Calculated properties

Crystal & Space group & Theory & Nv at room temperature [per cm³] & Spacing between the uppermost valence band and the next one of like spin [eV] & Absolute VBM↑–VBM↓ separation [eV] \\
\hline
Ag2(HF)2(HF2)F2 & C2/c & DFT-r2SCAN & 5.7e+20 & 0.00 & 0.30 \\